Simulation summary

Sr4AuGa [P4/mmm] by r2SCAN -> heat of formation -0.43 eV/atom
Ni3Sn2In [Cmcm] by SevenNet-l3i5 (machine-learned potential) -> heat of formation -0.18 eV/atom
ZnN6 [C2] by optB88-vdW (remark: doubtful: it includes the strain energy of another functional's geometry) -> heat of formation 0.33 eV/atom [observed: ZnN6 (phase not stated): formation enthalpy = 52 kcal/mol (298.15 K)]
SnTe3 [P4/nmm] by rev-vdW-DF2 (remark: doubtful: it includes the strain energy of another functional's geometry) -> heat of formation -0.13 eV/atom
K2Sb2STe2Se [P1] by PBEsol -> heat of formation -0.56 eV/atom
Sc6Ag5Sn [Immm] by vdW-DF2 (remark: doubtful: it includes the strain energy of another functional's geometry) -> heat of formation -0.28 eV/atom
SnHgMg2S3Te [Imm2] by LDA (remark: doubtful: it includes the strain energy of another functional's geometry) -> heat of formation -0.83 eV/atom
YScCSe [P63mc] by r2SCAN -> heat of formation -1.41 eV/atom
Co6HfTi2Si6 [Fmmm] by LDA (remark: doubtful: it includes the strain energy of another functional's geometry) -> heat of formation -0.77 eV/atom
fluorite-type PtSn2 [Fm-3m] by MACE-MPA-0 (machine-learned potential) -> heat of formation -0.47 eV/atom
Mg4AgAu5InHg [P2/m] by r2SCAN -> heat of formation -0.41 eV/atom
Sr2SnBiO6 [Fm-3m] by MACE-MPA-0 (machine-learned potential) -> heat of formation -2.08 eV/atom
Pt2Ni3Al5 [P4/mmm] by r2SCAN -> heat of formation -0.80 eV/atom
Li4La3SbO8 [I4mm] by r2SCAN -> heat of formation -2.63 eV/atom
Ge5S2SeTe2 [Cm] by WC (remark: doubtful: it includes the strain energy of another functional's geometry) -> heat of formation -0.17 eV/atom
BaAl2Po4 [I422] by r2SCAN -> heat of formation -0.81 eV/atom